Relaxed structures from a DFT study of these cases:
- Mo(CO)6 adsorbed on a full inhibitor layer of benzaldehyde (bound by benzaldehyde → benzaldehyde*; 2.2 per nm²) on bare TiN(100)
- the reaction [C7H6O]* + Mo(CO)6 → [C7H6O]Mo(CO)5* + CO at a full inhibitor layer of benzaldehyde (bound by benzaldehyde → benzaldehyde*; 2.2 per nm²) on bare TiN(100)
- Mo(CO)6 adsorbed on a full inhibitor layer of benzaldehyde (bound by benzaldehyde → benzaldehyde*; 2.2 per nm²), less one molecule per cell, on bare TiN(100)
- the reaction [C7H6O]* + Mo(CO)6 → [C7H6O]Mo(CO)5* + CO at a full inhibitor layer of benzaldehyde (bound by benzaldehyde → benzaldehyde*; 2.2 per nm²), less one molecule per cell, on bare TiN(100)

They can include metastable forms and reference structures, such as a clean host or a free molecule. Learned potentials proposed many of the starting structures, and made any amorphous part.

A slab (C34H24MoN80O10Ti80, net moment 1.7 μB), relaxed in r2SCAN+rVV10 with the first 80 atoms held:
229
Lattice="13.3585 0 0 0 13.3585 0 0 0 27.5" pbc="T T F"
N 0 0 6
N 6.679 0 6
Ti 4.676 0.668 6
Ti 11.355 0.668 6
N 2.672 1.336 6
N 9.351 1.336 6
Ti 0.668 2.004 6
Ti 7.347 2.004 6
N 5.343 2.672 6
N 12.023 2.672 6
Ti 3.34 3.34 6
Ti 10.019 3.34 6
N 1.336 4.008 6
N 8.015 4.008 6
Ti 6.011 4.676 6
Ti 12.691 4.676 6
N 4.008 5.343 6
N 10.687 5.343 6
Ti 2.004 6.011 6
Ti 8.683 6.011 6
N 0 6.679 6
N 6.679 6.679 6
Ti 4.676 7.347 6
Ti 11.355 7.347 6
N 2.672 8.015 6
N 9.351 8.015 6
Ti 0.668 8.683 6
Ti 7.347 8.683 6
N 5.343 9.351 6
N 12.023 9.351 6
Ti 3.34 10.019 6
Ti 10.019 10.019 6
N 1.336 10.687 6
N 8.015 10.687 6
Ti 6.011 11.355 6
Ti 12.691 11.355 6
N 4.008 12.023 6
N 10.687 12.023 6
Ti 2.004 12.691 6
Ti 8.683 12.691 6
Ti 0 0 8.112
Ti 6.679 0 8.112
N 4.676 0.668 8.112
N 11.355 0.668 8.112
Ti 2.672 1.336 8.112
Ti 9.351 1.336 8.112
N 0.668 2.004 8.112
N 7.347 2.004 8.112
Ti 5.343 2.672 8.112
Ti 12.023 2.672 8.112
N 3.34 3.34 8.112
N 10.019 3.34 8.112
Ti 1.336 4.008 8.112
Ti 8.015 4.008 8.112
N 6.011 4.676 8.112
N 12.691 4.676 8.112
Ti 4.008 5.343 8.112
Ti 10.687 5.343 8.112
N 2.004 6.011 8.112
N 8.683 6.011 8.112
Ti 0 6.679 8.112
Ti 6.679 6.679 8.112
N 4.676 7.347 8.112
N 11.355 7.347 8.112
Ti 2.672 8.015 8.112
Ti 9.351 8.015 8.112
N 0.668 8.683 8.112
N 7.347 8.683 8.112
Ti 5.343 9.351 8.112
Ti 12.023 9.351 8.112
N 3.34 10.019 8.112
N 10.019 10.019 8.112
Ti 1.336 10.687 8.112
Ti 8.015 10.687 8.112
N 6.011 11.355 8.112
N 12.691 11.355 8.112
Ti 4.008 12.023 8.112
Ti 10.687 12.023 8.112
N 2.004 12.691 8.112
N 8.683 12.691 8.112
Ti 4.666 0.648 10.237
Ti 11.349 0.648 10.248
N 2.678 1.336 10.239
N 9.359 1.337 10.242
Ti 0.683 2.005 10.202
Ti 7.362 2.004 10.205
N 5.341 2.665 10.24
N 12.019 2.664 10.24
Ti 3.333 3.355 10.216
Ti 10.01 3.352 10.217
N 1.326 4.009 10.249
Ti 5.997 4.684 10.232
Ti 12.672 4.68 10.231
Ti 2.012 5.987 10.213
Ti 8.694 5.988 10.216
N 6.679 6.677 10.246
N 13.355 6.679 10.246
Ti 4.664 7.328 10.227
Ti 11.338 7.33 10.224
N 2.665 8.016 10.236
N 9.346 8.018 10.245
Ti 0.655 8.699 10.241
Ti 7.338 8.684 10.234
N 5.343 9.347 10.248
N 12.023 9.349 10.249
Ti 3.355 10.043 10.226
Ti 10.049 10.042 10.225
N 1.336 10.688 10.247
N 8.016 10.686 10.246
Ti 5.995 11.364 10.238
Ti 12.689 11.364 10.243
Ti 2.016 12.679 10.248
Ti 8.697 12.688 10.231
N 0.008 0.001 10.258
N 6.685 0 10.254
N 8.006 4.009 10.253
N 4.005 5.341 10.274
N 10.684 5.34 10.274
N 4.011 12.024 10.276
N 10.693 12.024 10.27
N 0.668 2.009 12.247
Ti 5.359 2.674 12.237
Ti 12.036 2.673 12.243
N 10.024 3.316 12.247
Ti 6.657 6.687 12.236
Ti 13.325 6.682 12.237
Ti 2.665 7.999 12.21
Ti 9.349 8.011 12.239
Ti 8.023 10.679 12.239
Ti 0.013 0.029 12.312
Ti 6.69 0.018 12.291
Ti 2.674 1.339 12.295
Ti 9.346 1.338 12.298
N 7.345 2.001 12.262
N 3.348 3.321 12.25
Ti 1.317 3.991 12.339
N 1.982 6.043 12.279
N 8.663 6.051 12.269
Ti 12.029 9.343 12.29
Ti 5.358 9.352 12.273
N 3.34 10 12.318
N 10.016 10.004 12.301
Ti 1.35 10.684 12.291
N 2.015 12.687 12.333
N 8.685 12.679 12.319
N 4.684 0.684 12.361
N 11.36 0.679 12.39
Ti 7.991 3.986 12.354
N 5.999 4.68 12.394
N 12.675 4.681 12.389
N 4.655 7.334 12.368
N 11.333 7.333 12.354
N 0.674 8.67 12.371
N 7.35 8.678 12.391
N 6.041 11.349 12.362
N 12.711 11.362 12.351
Ti 10.709 12.039 12.448
Ti 3.988 5.31 12.514
Ti 10.665 5.314 12.52
Ti 4.018 12.02 12.47
O 3.492 4.99 14.38
O 10.138 4.972 14.352
H 4.114 9.351 14.403
O 10.579 11.838 14.408
O 4.12 11.963 14.408
C 2.217 4.64 14.615
C 8.848 4.651 14.574
H 12.473 10.317 14.626
O 1.459 10.703 14.648
C 1.891 0.886 14.833
C 2.492 2.131 14.768
H 3.568 2.221 14.839
C 9.201 2.188 14.806
H 10.271 2.341 14.835
C 1.706 3.351 14.809
C 8.361 3.362 14.833
H 8.185 5.49 14.812
H 2.527 0.009 14.869
H 9.34 0.071 14.931
C 0.486 0.738 14.882
C 8.666 0.919 14.895
H 1.539 5.466 14.855
C 11.912 9.444 14.933
C 7.27 0.717 14.97
H 0.251 8.132 15.023
C 9.934 10.883 15.024
H 0.039 13.121 15.045
C 13.086 1.912 15.124
C 6.964 3.131 15.11
C 0.295 3.163 15.086
H 4.991 7.122 15.062
C 4.9 9.262 15.15
H 6.879 13.075 15.131
C 6.456 1.851 15.178
C 12.544 8.229 15.209
H 6.313 3.982 15.284
H 13.039 4.036 15.284
C 10.541 9.63 15.256
H 5.409 1.708 15.427
H 12.04 1.807 15.391
H 8.908 11.071 15.364
C 4.805 11.72 15.479
C 5.358 8.015 15.559
C 11.828 7.167 15.741
C 9.824 8.527 15.778
C 5.296 10.441 15.836
C 1.356 10.826 15.794
H 12.314 6.224 15.957
C 10.461 7.327 16.015
H 8.771 8.644 16.007
H 5.019 12.563 16.141
H 9.903 6.494 16.421
C 6.234 7.904 16.636
C 6.181 10.303 16.933
H 6.577 6.93 16.962
C 6.637 9.06 17.319
O 11.877 12.868 17.375
H 6.491 11.192 17.474
C 12.844 12.274 17.499
C 2.423 12.735 17.727
O 3.116 0.283 17.765
Mo 1.161 11.112 17.8
C 13.23 9.54 18.127
H 7.309 8.977 18.165
C 2.716 9.814 18.174
O 12.512 8.709 18.435
O 3.524 9.051 18.429
C 1.015 11.487 19.819
O 0.946 11.705 20.937

A slab (C34H24MoN80O10Ti80, net moment 0.2 μB), relaxed in r2SCAN+rVV10 with the first 80 atoms held:
229
Lattice="13.3585 0 0 0 13.3585 0 0 0 27.5" pbc="T T F"
N 0 0 6
N 6.679 0 6
Ti 4.676 0.668 6
Ti 11.355 0.668 6
N 2.672 1.336 6
N 9.351 1.336 6
Ti 0.668 2.004 6
Ti 7.347 2.004 6
N 5.343 2.672 6
N 12.023 2.672 6
Ti 3.34 3.34 6
Ti 10.019 3.34 6
N 1.336 4.008 6
N 8.015 4.008 6
Ti 6.011 4.676 6
Ti 12.691 4.676 6
N 4.008 5.343 6
N 10.687 5.343 6
Ti 2.004 6.011 6
Ti 8.683 6.011 6
N 0 6.679 6
N 6.679 6.679 6
Ti 4.676 7.347 6
Ti 11.355 7.347 6
N 2.672 8.015 6
N 9.351 8.015 6
Ti 0.668 8.683 6
Ti 7.347 8.683 6
N 5.343 9.351 6
N 12.023 9.351 6
Ti 3.34 10.019 6
Ti 10.019 10.019 6
N 1.336 10.687 6
N 8.015 10.687 6
Ti 6.011 11.355 6
Ti 12.691 11.355 6
N 4.008 12.023 6
N 10.687 12.023 6
Ti 2.004 12.691 6
Ti 8.683 12.691 6
Ti 0 0 8.112
Ti 6.679 0 8.112
N 4.676 0.668 8.112
N 11.355 0.668 8.112
Ti 2.672 1.336 8.112
Ti 9.351 1.336 8.112
N 0.668 2.004 8.112
N 7.347 2.004 8.112
Ti 5.343 2.672 8.112
Ti 12.023 2.672 8.112
N 3.34 3.34 8.112
N 10.019 3.34 8.112
Ti 1.336 4.008 8.112
Ti 8.015 4.008 8.112
N 6.011 4.676 8.112
N 12.691 4.676 8.112
Ti 4.008 5.343 8.112
Ti 10.687 5.343 8.112
N 2.004 6.011 8.112
N 8.683 6.011 8.112
Ti 0 6.679 8.112
Ti 6.679 6.679 8.112
N 4.676 7.347 8.112
N 11.355 7.347 8.112
Ti 2.672 8.015 8.112
Ti 9.351 8.015 8.112
N 0.668 8.683 8.112
N 7.347 8.683 8.112
Ti 5.343 9.351 8.112
Ti 12.023 9.351 8.112
N 3.34 10.019 8.112
N 10.019 10.019 8.112
Ti 1.336 10.687 8.112
Ti 8.015 10.687 8.112
N 6.011 11.355 8.112
N 12.691 11.355 8.112
Ti 4.008 12.023 8.112
Ti 10.687 12.023 8.112
N 2.004 12.691 8.112
N 8.683 12.691 8.112
Ti 4.673 0.643 10.247
Ti 11.355 0.641 10.234
N 2.676 1.333 10.242
N 9.355 1.338 10.241
Ti 0.674 2.005 10.192
Ti 7.339 1.978 10.244
N 5.339 2.662 10.246
N 12.019 2.668 10.245
Ti 3.338 3.356 10.209
Ti 10.028 3.365 10.223
N 1.329 4.011 10.239
N 8.006 4.002 10.241
Ti 5.985 4.68 10.23
Ti 12.679 4.682 10.223
Ti 2.02 5.998 10.212
Ti 8.696 6 10.215
N 0.003 6.688 10.245
N 6.678 6.676 10.242
Ti 4.656 7.314 10.22
Ti 11.341 7.336 10.228
N 2.667 8.017 10.247
N 9.351 8.024 10.245
Ti 0.669 8.715 10.246
Ti 7.352 8.685 10.226
N 5.341 9.348 10.232
Ti 3.33 10.043 10.205
Ti 10.04 10.05 10.245
Ti 6.003 11.387 10.242
Ti 12.701 11.358 10.246
Ti 2.002 12.668 10.235
Ti 8.678 12.673 10.243
N 6.68 13.356 10.229
N 0.005 0.001 10.257
N 4.004 5.338 10.278
N 10.687 5.345 10.26
N 12.023 9.352 10.252
N 1.337 10.689 10.264
N 8.012 10.683 10.255
N 4.007 12.025 10.282
N 10.695 12.022 10.274
Ti 9.365 1.339 12.23
N 0.663 2.012 12.221
Ti 5.347 2.67 12.242
N 3.344 3.316 12.245
Ti 8.019 3.999 12.244
Ti 6.654 6.679 12.229
Ti 13.346 6.692 12.226
Ti 9.341 8.011 12.237
Ti 5.348 9.347 12.207
N 3.359 9.982 12.231
Ti 0.004 0.043 12.316
Ti 6.69 0.011 12.333
Ti 2.667 1.344 12.29
N 7.356 2.04 12.347
Ti 12.03 2.69 12.264
N 10.013 3.319 12.317
Ti 1.303 3.986 12.319
N 1.988 6.047 12.268
N 8.665 6.025 12.317
N 11.346 7.352 12.35
Ti 2.685 8.006 12.262
Ti 12.017 9.346 12.291
Ti 8.011 10.663 12.282
N 5.993 11.336 12.347
N 2.002 12.707 12.291
N 8.712 12.675 12.307
N 4.663 0.667 12.402
N 11.357 0.684 12.357
N 5.999 4.67 12.402
N 12.692 4.698 12.352
Ti 10.692 5.348 12.43
N 4.671 7.326 12.361
N 0.674 8.681 12.402
N 7.339 8.667 12.377
N 10.008 10.007 12.351
Ti 1.373 10.69 12.434
N 12.727 11.361 12.368
Ti 3.973 5.301 12.533
Ti 4.008 12.018 12.493
Ti 10.712 12.043 12.485
C 7.558 0.283 14.318
O 3.414 4.953 14.368
O 10.435 5.074 14.395
O 3.556 11.631 14.38
O 10.659 11.996 14.416
H 8.389 5.152 14.515
H 4.404 9.211 14.469
H 12.427 10.029 14.513
C 2.302 10.945 14.54
C 2.121 4.667 14.584
C 0.318 0.793 14.822
C 1.727 0.939 14.827
C 2.337 2.175 14.756
C 1.563 3.397 14.76
H 1.479 5.525 14.807
O 7.352 10.653 14.824
H 2.362 0.064 14.898
H 3.407 2.271 14.858
C 0.134 3.23 14.949
C 9.318 4.742 14.941
H 13.015 7.659 14.933
C 12.91 1.982 14.983
C 3.565 8.827 15.04
C 11.735 9.369 15.042
H 13.221 13.19 15.048
H 12.88 4.117 15.082
H 1.601 11.592 15.087
O 8.282 0.559 15.158
H 11.844 1.897 15.177
C 2.455 9.672 15.247
C 12.093 8.061 15.342
C 6.442 11.198 15.298
C 10.198 11.288 15.395
O 5.419 1.718 15.487
H 4.563 6.99 15.519
C 5.183 0.596 15.633
C 10.591 9.951 15.648
C 3.692 7.608 15.694
H 7.031 3.954 16.011
H 9.456 11.755 16.045
C 9.189 3.94 16.11
C 11.326 7.29 16.206
C 1.513 9.254 16.198
Mo 4.862 12.048 16.227
H 11.612 6.271 16.427
H 0.678 9.905 16.432
H 11.299 3.742 16.508
C 9.832 9.156 16.538
C 7.897 3.59 16.557
C 2.723 7.202 16.601
C 10.304 3.46 16.827
C 10.187 7.848 16.798
C 1.645 8.044 16.862
H 8.958 9.59 17.011
H 2.827 6.258 17.121
C 4.651 10.308 17.317
C 3.223 12.72 17.294
H 9.589 7.25 17.477
H 0.904 7.762 17.602
C 7.732 2.767 17.652
C 6.036 12.556 17.711
C 10.127 2.635 17.922
H 6.735 2.489 17.973
O 2.361 13.059 17.963
O 4.644 9.47 18.096
C 8.844 2.276 18.337
H 10.992 2.264 18.459
O 6.744 12.871 18.568
H 8.708 1.616 19.184

A slab (C33H24MoN80O9Ti80, net moment 0.1 μB), relaxed in r2SCAN+rVV10 with the first 80 atoms held:
227
Lattice="13.3585 0 0 0 13.3585 0 0 0 27.5" pbc="T T F"
N 0 0 6
N 6.679 0 6
Ti 4.676 0.668 6
Ti 11.355 0.668 6
N 2.672 1.336 6
N 9.351 1.336 6
Ti 0.668 2.004 6
Ti 7.347 2.004 6
N 5.343 2.672 6
N 12.023 2.672 6
Ti 3.34 3.34 6
Ti 10.019 3.34 6
N 1.336 4.008 6
N 8.015 4.008 6
Ti 6.011 4.676 6
Ti 12.691 4.676 6
N 4.008 5.343 6
N 10.687 5.343 6
Ti 2.004 6.011 6
Ti 8.683 6.011 6
N 0 6.679 6
N 6.679 6.679 6
Ti 4.676 7.347 6
Ti 11.355 7.347 6
N 2.672 8.015 6
N 9.351 8.015 6
Ti 0.668 8.683 6
Ti 7.347 8.683 6
N 5.343 9.351 6
N 12.023 9.351 6
Ti 3.34 10.019 6
Ti 10.019 10.019 6
N 1.336 10.687 6
N 8.015 10.687 6
Ti 6.011 11.355 6
Ti 12.691 11.355 6
N 4.008 12.023 6
N 10.687 12.023 6
Ti 2.004 12.691 6
Ti 8.683 12.691 6
Ti 0 0 8.112
Ti 6.679 0 8.112
N 4.676 0.668 8.112
N 11.355 0.668 8.112
Ti 2.672 1.336 8.112
Ti 9.351 1.336 8.112
N 0.668 2.004 8.112
N 7.347 2.004 8.112
Ti 5.343 2.672 8.112
Ti 12.023 2.672 8.112
N 3.34 3.34 8.112
N 10.019 3.34 8.112
Ti 1.336 4.008 8.112
Ti 8.015 4.008 8.112
N 6.011 4.676 8.112
N 12.691 4.676 8.112
Ti 4.008 5.343 8.112
Ti 10.687 5.343 8.112
N 2.004 6.011 8.112
N 8.683 6.011 8.112
Ti 0 6.679 8.112
Ti 6.679 6.679 8.112
N 4.676 7.347 8.112
N 11.355 7.347 8.112
Ti 2.672 8.015 8.112
Ti 9.351 8.015 8.112
N 0.668 8.683 8.112
N 7.347 8.683 8.112
Ti 5.343 9.351 8.112
Ti 12.023 9.351 8.112
N 3.34 10.019 8.112
N 10.019 10.019 8.112
Ti 1.336 10.687 8.112
Ti 8.015 10.687 8.112
N 6.011 11.355 8.112
N 12.691 11.355 8.112
Ti 4.008 12.023 8.112
Ti 10.687 12.023 8.112
N 2.004 12.691 8.112
N 8.683 12.691 8.112
Ti 4.665 0.642 10.248
Ti 11.361 0.649 10.234
N 2.676 1.339 10.245
N 9.352 1.337 10.247
Ti 0.673 2.005 10.2
Ti 7.334 1.999 10.231
N 5.341 2.662 10.242
N 12.022 2.669 10.247
Ti 3.353 3.346 10.221
Ti 10.033 3.363 10.228
N 1.333 4.008 10.241
N 8.009 4.006 10.24
Ti 5.983 4.68 10.232
Ti 12.677 4.683 10.223
Ti 2.021 5.99 10.208
Ti 8.693 6.001 10.222
N 0.003 6.68 10.238
N 6.68 6.682 10.247
Ti 4.664 7.323 10.227
Ti 11.341 7.334 10.227
N 2.671 8.017 10.241
N 9.346 8.024 10.246
Ti 0.663 8.69 10.23
Ti 7.343 8.705 10.244
N 5.347 9.343 10.244
N 12.024 9.351 10.246
Ti 3.374 10.044 10.21
Ti 10.039 10.044 10.24
N 1.335 10.69 10.239
N 8.012 10.688 10.246
Ti 12.674 11.374 10.23
Ti 2.028 12.689 10.233
Ti 8.694 12.667 10.235
N 0.012 0.001 10.257
N 4.004 5.339 10.278
N 10.685 5.345 10.259
Ti 5.985 11.368 10.255
N 4.008 12.024 10.268
N 10.691 12.026 10.275
N 6.682 13.355 10.254
Ti 9.353 1.33 12.231
N 0.666 2.005 12.235
Ti 8.025 4.003 12.234
Ti 6.649 6.675 12.238
Ti 13.348 6.697 12.223
Ti 2.68 8.011 12.239
Ti 9.342 8.009 12.237
N 3.34 9.977 12.249
Ti 1.343 10.682 12.222
Ti 0.007 0.043 12.313
Ti 6.652 0.003 12.289
N 4.664 0.676 12.347
Ti 2.682 1.341 12.293
N 7.365 2.003 12.342
Ti 5.373 2.699 12.278
Ti 12.029 2.685 12.268
N 3.344 3.315 12.256
N 10.008 3.321 12.34
Ti 1.304 3.984 12.319
N 12.694 4.696 12.349
N 1.986 6.048 12.267
N 8.669 6.022 12.331
Ti 12.017 9.343 12.28
Ti 5.358 9.35 12.286
Ti 8.058 10.685 12.291
N 5.995 11.342 12.327
N 12.725 11.361 12.337
N 2.015 12.683 12.338
N 8.69 12.709 12.324
N 11.358 0.685 12.358
N 6.005 4.684 12.387
Ti 10.698 5.344 12.434
N 4.656 7.325 12.351
N 11.351 7.358 12.355
N 0.679 8.688 12.372
N 7.353 8.673 12.386
N 10.022 10.008 12.353
Ti 3.962 5.306 12.539
Ti 10.73 12.042 12.491
Ti 3.948 11.973 12.682
O 3.388 4.954 14.371
O 10.509 5.157 14.415
H 12.779 10.163 14.442
O 10.769 11.983 14.434
O 8.009 11.022 14.52
O 5.708 2.635 14.592
C 2.099 4.644 14.571
H 8.475 5.313 14.593
O 4.318 12.282 14.572
H 5.913 10.231 14.657
C 3.401 11.267 14.729
C 2.316 2.145 14.814
C 1.551 3.373 14.777
H 1.429 5.49 14.761
H 0.205 7.841 14.82
C 7.32 11.924 14.829
C 0.274 0.788 14.884
C 1.681 0.922 14.912
C 5.907 1.52 14.888
H 3.388 2.218 14.938
C 5.163 9.504 14.921
H 2.303 0.049 15.04
C 12.876 1.989 15.008
C 0.119 3.225 14.957
C 12.185 9.466 15.03
C 3.826 9.935 15.045
H 12.874 4.122 15.062
C 9.414 4.994 15.068
H 13.165 13.193 15.114
H 11.806 1.925 15.196
H 2.437 11.56 15.156
H 6.607 7.957 15.273
C 5.552 8.218 15.308
C 12.65 8.181 15.3
C 2.873 8.965 15.423
H 1.833 9.261 15.528
C 10.529 11.273 15.483
C 4.611 7.3 15.737
C 11.045 9.97 15.71
C 3.265 7.68 15.763
Mo 6.029 13.101 15.816
H 4.891 6.295 16.019
H 2.519 6.965 16.089
C 11.986 7.355 16.197
H 9.848 11.694 16.226
C 9.323 4.499 16.399
H 7.178 4.736 16.438
H 12.344 6.351 16.386
C 10.405 9.123 16.646
H 11.428 4.118 16.681
C 7.58 0.454 16.799
C 10.855 7.837 16.867
C 8.052 4.439 17.011
C 4.686 0.592 17.139
C 10.45 4.094 17.145
H 9.535 9.495 17.177
C 5.997 11.536 17.163
O 8.522 0.834 17.342
H 10.335 7.196 17.569
O 4.002 1.046 17.932
O 6.046 10.754 17.995
C 7.918 4.014 18.318
C 10.303 3.668 18.451
H 6.936 3.976 18.775
H 11.175 3.355 19.014
C 9.044 3.63 19.049
H 8.938 3.292 20.071

A slab (C27H18MoN80O9Ti80, net moment 0.1 μB), relaxed in r2SCAN+rVV10 with the first 80 atoms held:
215
Lattice="13.3585 0 0 0 13.3585 0 0 0 25" pbc="T T F"
N 0 0 6
N 6.679 0 6
Ti 4.676 0.668 6
Ti 11.355 0.668 6
N 2.672 1.336 6
N 9.351 1.336 6
Ti 0.668 2.004 6
Ti 7.347 2.004 6
N 5.343 2.672 6
N 12.023 2.672 6
Ti 3.34 3.34 6
Ti 10.019 3.34 6
N 1.336 4.008 6
N 8.015 4.008 6
Ti 6.011 4.676 6
Ti 12.691 4.676 6
N 4.008 5.343 6
N 10.687 5.343 6
Ti 2.004 6.011 6
Ti 8.683 6.011 6
N 0 6.679 6
N 6.679 6.679 6
Ti 4.676 7.347 6
Ti 11.355 7.347 6
N 2.672 8.015 6
N 9.351 8.015 6
Ti 0.668 8.683 6
Ti 7.347 8.683 6
N 5.343 9.351 6
N 12.023 9.351 6
Ti 3.34 10.019 6
Ti 10.019 10.019 6
N 1.336 10.687 6
N 8.015 10.687 6
Ti 6.011 11.355 6
Ti 12.691 11.355 6
N 4.008 12.023 6
N 10.687 12.023 6
Ti 2.004 12.691 6
Ti 8.683 12.691 6
Ti 0 0 8.112
Ti 6.679 0 8.112
N 4.676 0.668 8.112
N 11.355 0.668 8.112
Ti 2.672 1.336 8.112
Ti 9.351 1.336 8.112
N 0.668 2.004 8.112
N 7.347 2.004 8.112
Ti 5.343 2.672 8.112
Ti 12.023 2.672 8.112
N 3.34 3.34 8.112
N 10.019 3.34 8.112
Ti 1.336 4.008 8.112
Ti 8.015 4.008 8.112
N 6.011 4.676 8.112
N 12.691 4.676 8.112
Ti 4.008 5.343 8.112
Ti 10.687 5.343 8.112
N 2.004 6.011 8.112
N 8.683 6.011 8.112
Ti 0 6.679 8.112
Ti 6.679 6.679 8.112
N 4.676 7.347 8.112
N 11.355 7.347 8.112
Ti 2.672 8.015 8.112
Ti 9.351 8.015 8.112
N 0.668 8.683 8.112
N 7.347 8.683 8.112
Ti 5.343 9.351 8.112
Ti 12.023 9.351 8.112
N 3.34 10.019 8.112
N 10.019 10.019 8.112
Ti 1.336 10.687 8.112
Ti 8.015 10.687 8.112
N 6.011 11.355 8.112
N 12.691 11.355 8.112
Ti 4.008 12.023 8.112
Ti 10.687 12.023 8.112
N 2.004 12.691 8.112
N 8.683 12.691 8.112
N 0.004 -0.001 10.242
Ti 4.674 0.653 10.243
Ti 11.338 0.658 10.237
N 2.676 1.337 10.241
N 9.353 1.339 10.242
Ti 0.674 2.01 10.232
Ti 7.356 2.003 10.2
N 5.343 2.668 10.246
N 12.021 2.665 10.243
Ti 3.343 3.338 10.242
Ti 10.019 3.346 10.217
N 1.328 4.008 10.244
N 8.012 4.009 10.242
Ti 6.006 4.679 10.233
Ti 12.659 4.681 10.24
N 4.005 5.342 10.236
Ti 2.005 5.998 10.233
Ti 8.703 5.993 10.211
N 6.683 6.679 10.241
Ti 4.667 7.346 10.224
Ti 11.347 7.331 10.229
N 2.666 8.019 10.245
N 9.349 8.019 10.245
Ti 0.653 8.682 10.231
Ti 7.338 8.69 10.23
N 12.023 9.345 10.249
N 5.346 9.354 10.245
Ti 3.367 10.036 10.226
Ti 10.048 10.038 10.226
N 1.337 10.687 10.241
N 8.016 10.689 10.242
Ti 5.996 11.371 10.23
Ti 12.67 11.354 10.222
Ti 2.03 12.69 10.22
Ti 8.695 12.691 10.231
N 6.685 0.001 10.256
N 10.682 5.34 10.278
N 13.355 6.675 10.251
N 4.012 12.024 10.273
N 10.688 12.026 10.268
N 7.344 2.007 12.24
N 10.023 3.313 12.247
Ti 1.344 4.011 12.245
Ti 6.671 6.692 12.227
Ti 2.664 8.007 12.236
Ti 9.358 8.012 12.235
Ti 1.352 10.682 12.224
Ti 8.026 10.685 12.227
Ti 13.355 13.357 12.225
Ti 6.686 0.034 12.322
Ti 2.673 1.323 12.273
Ti 9.345 1.338 12.299
Ti 5.352 2.684 12.264
Ti 12.031 2.67 12.268
Ti 7.983 3.992 12.324
Ti 4.018 5.355 12.28
N 8.666 6.046 12.28
Ti 13.333 6.677 12.252
Ti 5.34 9.334 12.283
Ti 12.034 9.35 12.292
N 3.334 10.004 12.323
N 10.016 10.007 12.314
N 6.038 11.362 12.345
N 12.715 11.357 12.339
N 1.989 12.685 12.332
N 8.684 12.68 12.321
N 4.682 0.673 12.363
N 11.361 0.673 12.382
N 0.672 2 12.363
N 3.341 3.335 12.365
N 6.013 4.692 12.369
N 12.679 4.678 12.378
N 1.988 6.015 12.367
N 11.335 7.331 12.36
N 4.669 7.351 12.362
N 0.677 8.683 12.374
N 7.358 8.687 12.379
Ti 10.702 12.041 12.449
Ti 10.649 5.305 12.532
Ti 4.031 12.033 12.459
O 10.111 4.92 14.372
O 3.921 11.866 14.396
O 10.608 11.902 14.415
H 5.866 10.303 14.543
C 8.828 4.59 14.591
O 3.751 5.21 14.582
O 2.652 1.147 14.655
O 12.356 2.914 14.695
H 12.588 10.328 14.71
C 9.039 2.07 14.789
C 8.289 3.314 14.792
H 8.158 5.432 14.804
C 6.979 0.736 14.861
C 8.39 0.849 14.869
H 10.114 2.116 14.906
H 9.005 13.319 14.946
C 6.246 1.945 15.042
C 6.86 3.173 15.017
H 0.252 8.083 15.022
H 6.977 8.139 15.03
C 5.319 9.495 15.023
C 11.976 9.473 14.981
C 2.871 4.692 15.135
C 10.005 10.954 15.077
H 6.503 13.143 15.086
C 13.288 3.329 15.237
H 6.277 4.074 15.184
C 12.55 8.222 15.217
C 3.363 10.983 15.168
H 5.181 1.885 15.25
C 2.288 2.005 15.34
C 10.61 9.702 15.311
C 5.959 8.306 15.367
H 8.988 11.137 15.446
C 3.998 9.762 15.484
H 2.378 11.211 15.591
C 11.785 7.169 15.698
H 12.213 6.183 15.827
C 9.861 8.623 15.842
C 10.436 7.383 16.014
C 5.318 7.354 16.149
H 8.828 8.795 16.128
C 3.358 8.771 16.271
Mo 1.641 3.614 16.356
H 5.825 6.436 16.423
H 9.846 6.561 16.401
C 4.012 7.603 16.598
H 2.354 8.956 16.639
H 3.514 6.87 17.224
C 1.041 5.379 17.28
C 3.298 3.548 17.57
C 0.674 2.467 17.777
O 0.791 6.357 17.811
O 4.223 3.491 18.236
O 0.171 1.819 18.57
